DFT results

crystal; symmetry; case; method; remark; result; lab value
Co4 Mg1 O5; I-4m2; -; rigid-ion Morse (force field); -; elastic stiffness c44 60.63 GPa; -
gold; -; -; r²SCAN+rVV10; -; elastic stiffness c44 31.39 GPa; C44 = 42 GPa (cubic, single crystal, 296.5 K)
MoSi2-type Zr2Pd; I4/mmm; -; PET-OMat-S (machine-learned potential); -; "elastic stiffness c44 53.01 GPa; νH 0.342; aggregate compressional wave velocity VP 4.657 km/s; aggregate shear-wave velocity VS 2.285 km/s; Debye temperature ΘD from the average sound velocity 280.8 K"; -
silver; -; -; LDA; -; "elastic stiffness c44 62.67 GPa; νH 0.376; aggregate compressional wave velocity VP 4.077 km/s; aggregate shear-wave velocity VS 1.818 km/s; Debye temperature ΘD from the average sound velocity 242.1 K"; C44 = 46.12 GPa (fcc, single crystal, 300 K), Poisson's ratio = 0.37 (fcc, 298 K), longitudinal speed of sound = 3640 m/s, transverse speed of sound = 1660 m/s, Debye temperature = 225 K (fcc, bulk value)
Sb2 Si1 Zn1; R3m; -; PET-OMAD-S (machine-learned potential); -; elastic stiffness c44 20.82 GPa; -
Sn2SeTe; P4/mmm; at 1.5 GPa; r2SCAN; -; "elastic stiffness c44 17.01 GPa; νH 0.257; aggregate compressional wave velocity VP 3.885 km/s; aggregate shear-wave velocity VS 2.222 km/s; Debye temperature ΘD from the average sound velocity 239.1 K"; -
Al2 Li1 Rh1; Fm-3m; -; PBE; -; "elastic stiffness c44 101.3 GPa; νH 0.286; aggregate compressional wave velocity VP 6.344 km/s; aggregate shear-wave velocity VS 3.472 km/s; Debye temperature ΘD from the average sound velocity 479.8 K"; -
iron; Fm-3m; -; PBEsol; doubtful; "elastic stiffness c44 262.3 GPa; νH 0.257; aggregate compressional wave velocity VP 7.770 km/s; aggregate shear-wave velocity VS 4.444 km/s; Debye temperature ΘD from the average sound velocity 685.8 K"; "Fe (Im-3m): Poisson's ratio = 0.286 (300 K), longitudinal speed of sound = 5.85 km/s (plate (bulk) velocity), transverse speed of sound = 3224 m/s (293 K); Fe (phase not stated): Debye temperature = 470 K (low temperature limit)"
InGaAlN3; P3m1; -; PET-OMat-S (machine-learned potential); -; "elastic stiffness c44 73.17 GPa; νH 0.262; calculated Vickers hardness (empirical relation) 13.05 GPa; aggregate compressional wave velocity VP 6.980 km/s; aggregate shear-wave velocity VS 3.964 km/s; Debye temperature ΘD from the average sound velocity 561.5 K"; -
Mg2SnGeO6; R3; -; MACE-MPA-0 (machine-learned potential); -; "elastic stiffness c44 69.02 GPa; νH 0.272; aggregate compressional wave velocity VP 7.093 km/s; aggregate shear-wave velocity VS 3.968 km/s; Debye temperature ΘD from the average sound velocity 593.0 K"; -
GaAlAsSb; P3m1; -; PET-OMAD-S (machine-learned potential); -; elastic stiffness c44 25.39 GPa; -
Cl1 H2 Sc1; P6/mmm; -; PET-OMAD-S (machine-learned potential); -; "elastic stiffness c44 5.74 GPa; νH 0.321"; -
Lu1 O3 Y1; P-3m1; -; PBEsol; -; "elastic stiffness c44 93.26 GPa; νH 0.353; aggregate compressional wave velocity VP 5.311 km/s; aggregate shear-wave velocity VS 2.528 km/s; Debye temperature ΘD from the average sound velocity 362.8 K"; -
C3 Nb1 W1 Zr1; P3m1; -; MACE-MPA-0 (machine-learned potential); -; "elastic stiffness c44 201.2 GPa; νH 0.289; aggregate compressional wave velocity VP 7.550 km/s; aggregate shear-wave velocity VS 4.115 km/s; Debye temperature ΘD from the average sound velocity 604.9 K"; -
Hg1 Se2 Te4 Zn5; P3m1; -; Stillinger-Weber (force field); -; "elastic stiffness c44 22.73 GPa; νH 0.330; aggregate compressional wave velocity VP 3.928 km/s; aggregate shear-wave velocity VS 1.979 km/s; Debye temperature ΘD from the average sound velocity 219.8 K"; -
Ga2 La1 Lu1 O6; P4/mmm; -; SevenNet-0 (machine-learned potential); -; "elastic stiffness c44 19.90 GPa; νH 0.384; aggregate compressional wave velocity VP 5.570 km/s; aggregate shear-wave velocity VS 2.421 km/s; Debye temperature ΘD from the average sound velocity 360.7 K"; -
antimony telluride; R-3m; -; PET-OMAD-S+D3(BJ) (machine-learned potential); -; "elastic stiffness c44 39.40 GPa; νH 0.308"; -
Ga1 N3 Sc2; P-3m1; -; PET-OMat-S (machine-learned potential); -; "elastic stiffness c44 72.55 GPa; νH 0.302; aggregate compressional wave velocity VP 7.888 km/s; aggregate shear-wave velocity VS 4.198 km/s; Debye temperature ΘD from the average sound velocity 628.7 K"; -
Ge3Si11; R3m; -; SevenNet-l3i5 (machine-learned potential); -; "elastic stiffness c44 39.52 GPa; νH 0.284; calculated Vickers hardness (empirical relation) 6.580 GPa; aggregate compressional wave velocity VP 6.985 km/s; aggregate shear-wave velocity VS 3.836 km/s; Debye temperature ΘD from the average sound velocity 460.7 K"; -
Co2RuSi6; P-3m1; -; PET-OMat-S (machine-learned potential); -; elastic stiffness c44 66.36 GPa; -
Eu1 N2 Si1; P3m1; -; PET-OMat-S (machine-learned potential); -; elastic stiffness c44 71.94 GPa; -
Ga1 Ge1 Lu1; P-6m2; -; MACE-MPA-0 (machine-learned potential); -; "elastic stiffness c44 51.21 GPa; νH 0.312; aggregate compressional wave velocity VP 3.632 km/s; aggregate shear-wave velocity VS 1.897 km/s; Debye temperature ΘD from the average sound velocity 234.1 K"; -
Mg2Lu; P63/mmc; -; MACE-MPA-0 (machine-learned potential); -; "elastic stiffness c44 18.78 GPa; νH 0.374"; -
ZrAl3-type Pd3In; I4/mmm; started as I4/mmm (form 1); r2SCAN; -; "elastic stiffness c44 83.29 GPa; νH 0.352; aggregate compressional wave velocity VP 4.538 km/s; aggregate shear-wave velocity VS 2.171 km/s; Debye temperature ΘD from the average sound velocity 288.6 K"; -